## trigonal AgZn₇Ga₄ in P3̄m1, trigonal, V_{Zn}⁰ defect (site 2 of 4), 48-atom cell, from the pure elements
r2SCAN results
remark: doubtful: the cell may not be fully relaxed
E_f: 0.41 eV

## Zn4Se3Te in Amm2, neutral Zn-on-Te antisite, 32-atom cell, from the pure elements
MS-B86bl results
remark: doubtful: it includes the strain energy of another functional's geometry
E_f: 3.76 eV

## tetragonal BaZnIn₆ in P4/mmm, tetragonal, Baᵢ⁰ defect, 32-atom cell, from the pure elements
r2SCAN+rVV10 results
E_f: 1.53 eV

## WMo3S2Te6 in Cm, neutral Te vacancy (site 1 of 6), 24-atom cell, from the pure elements
PET-OMat-S (machine-learned potential) results
remark: doubtful: it includes the strain energy of another functional's geometry
E_f: 2.23 eV

## trigonal Sc₃C₂ in P3̄m1, trigonal, V_{C}⁰ defect, 35-atom cell, C-rich
rMS-RPBEl results
remark: doubtful: it includes the strain energy of another functional's geometry
E_f: 0.37 eV

## orthorhombic CuNiIrS₄ in Imma, orthorhombic, V_{Cu}⁰ defect, 28-atom cell, from the pure elements
AM05 results
remark: doubtful: it includes the strain energy of another functional's geometry
E_f: 1.00 eV

## tetragonal ordered In₀.₅Ga₀.₅As in P4̄m2, tetragonal, In_{Ga}⁰ defect, 32-atom cell, from the pure elements
MS0 results
remark: doubtful: it includes the strain energy of another functional's geometry
E_f: 0.20 eV

## PdCo2Ta4Se12, neutral Ta-on-Co antisite in a sheet, 38-atom cell, from the pure elements
MACE-MPA-0 (machine-learned potential) results
E_f: -0.29 eV

## tetragonal NbRuIr₂ in P4/mmm, tetragonal, Nb_{Ru}⁰ defect, 32-atom cell, from the pure elements
SOGGA results
remark: doubtful: it includes the strain energy of another functional's geometry
E_f: 0.02 eV

## W4Mo3CrC8 in Amm2, neutral Mo vacancy (site 3 of 3), 32-atom cell, from the pure elements
HSE06 results
remark: doubtful: it includes the strain energy of another functional's geometry
E_f: 6.77 eV

## orthorhombic Nb₆Mo₅Mn in Immm, orthorhombic, Hᵢ⁰ defect, 24-atom cell, from the pure elements
BEEF-vdW results
remark: doubtful: it includes the strain energy of another functional's geometry
E_f: 0.13 eV

## MgCd2Zn3O6 in Pm, neutral Cd vacancy (site 2 of 2), 24-atom cell, from the pure elements
PBEsol results
E_f: 4.69 eV

## cubic ordered Mg₀.₇₅Cd₀.₂₅Se in P4̄3m, cubic, Cd_{Mg}⁰ defect, 32-atom cell, from the pure elements
PBEsol results
E_f: 1.30 eV

## PtNi2Sn4 in R-3m, neutral Sn interstitial, 28-atom cell, from the pure elements
r2SCAN+SOC results
remark: doubtful: it includes the strain energy of another functional's geometry
E_f: 2.57 eV

## Mg2ScSbO6 in R3, neutral Sc vacancy, 40-atom cell, from the pure elements
PBEsol results
E_f: 13.91 eV

## YScRuAg in P4mm, neutral B interstitial, 32-atom cell, from the pure elements
HSE06 results
remark: doubtful: it includes the strain energy of another functional's geometry
E_f: 0.84 eV

## monoclinic Co₂Ni₂GeSi₃ in Pm, monoclinic, Si_{Ge}⁰ defect, 32-atom cell, from the pure elements
PBEsol results
E_f: -0.58 eV

## Rb3CoH6 in Fm-3m, neutral Rb vacancy (12-fold site), 40-atom cell, from the pure elements
r2SCAN results
remark: doubtful: it includes the strain energy of another functional's geometry
E_f: 2.20 eV

## Cu7Al in Fm-3m, neutral Cu vacancy (next to 2 Al and 10 Cu), 32-atom cell, Cu-rich
PET-OMat-S (machine-learned potential) results
E_f: 1.06 eV

## GaAl4B3P8 in Cm, neutral Al vacancy (site 3 of 3), 32-atom cell, from the pure elements
r2SCAN results
remark: doubtful: the cell, or its vacuum, may be too small for this result
E_f: 2.82 eV

## Mg3Pd12Ag in P4/mmm, neutral Pd vacancy (site 2 of 5), 32-atom cell, from the pure elements
HSE06 results
remark: doubtful: it includes the strain energy of another functional's geometry
E_f: 1.09 eV

## triclinic Cu₂HfSSe₂ in P1̄, triclinic, S_{Se}⁰ defect (6-fold site), 24-atom cell, from the pure elements
PET-OMAD-S+D3(BJ) (machine-learned potential) results
E_f: -0.50 eV

## tetragonal MgY₄Ag₅ in P4/mmm, tetragonal, Agᵢ⁰ defect, 40-atom cell, from the pure elements
r2SCAN results
remark: doubtful
E_f: 1.67 eV

## trigonal Cd₆S₂SeTe₃ in P3m1, trigonal, V_{Cd}⁰ defect (site 6 of 6), 36-atom cell, from the pure elements
r2SCAN+rVV10 results
E_f: 3.20 eV